(0001)-oriented wurtzite-type Al₀.₆₇Sc₀.₃₃N between Ru(0001) electrodes at zero bias, 8 cation planes thick, ordered alloy with zigzag chains of the rarer cation, hcp Ru strained to fit the film, abrupt single-domain model, polarized from bottom to top, with one N moved from the film's outermost layer into the electrode at the bottom interface, one per 83 Å², neutral cell, planes counted from the interface that the polarization points away from; r2SCAN+rVV10 (remark: not checked against measurements); DOS(EF) of cation plane 7 0.014 per eV per cation; DOS(EF) of cation plane 8 0.052 per eV per cation
a shorted capacitor of polar (Pca21) Hf0.5Zr0.5O2 (001) between TiC(110) electrodes, 8 cation planes thick, ordered alloy, rock-salt TiC strained to fit the film, single domain, polarization counted from cubic fluorite, planes counted from the interface that the polarization points away from; r2SCAN+rVV10 (remark: not checked against measurements; an electrode reconstructed; an interface reacted); DOS(EF) of cation plane 7 0.011 per eV per cation; DOS(EF) of cation plane 8 0.10 per eV per cation
wurtzite-phase Al₀.₆₇Sc₀.₃₃N(0001) layer between two platinum (111) contacts held at the same potential, 8 cation planes thick, ordered alloy with zigzag chains of the rarer cation, fcc Pt strained to fit the film, abrupt single-domain model, polarized from bottom to top, with one N vacancy in the layer of cation plane 4 from the bottom, one per 55 Å², neutral cell, planes counted from the interface that the polarization points away from; r2SCAN+rVV10 (remark: not checked against measurements); DOS(EF) of cation plane 7 0.0083 per eV per cation; DOS(EF) of cation plane 8 0.017 per eV per cation
(001)-oriented polar orthorhombic Hf₀.₅Zr₀.₅O₂ (space group Pca2_1) between short-circuited zirconium-terminated ZrB₂(0001) electrodes, 8 cation planes thick, ordered alloy, AlB2-type ZrB2 strained to fit the film, abrupt single-domain model, polarization counted from cubic fluorite, polarized from bottom to top, with one O moved from the film's outermost layer into the electrode at the bottom interface, one per 79 Å², neutral cell, planes counted from the interface that the polarization points away from; r2SCAN+rVV10 (remark: not checked against measurements; the film became distorted at an interface); DOS(EF) of cation plane 7 0.067 per eV per cation; DOS(EF) of cation plane 8 0.25 per eV per cation